Computed values

crystal & space group & method & minimum optical phonon frequency at q = 0 [cm⁻¹] & highest zone-centre phonon wavenumber with the longitudinal-optical (LO) correction [cm⁻¹] \\
\hline
KSb$_{4}$O$_{6}$Br & #191 & r2SCAN+rVV10 & -33 & 750 \\
LiScSe$_{2}$ & #166 & r2SCAN+rVV10 & 132 & 344 \\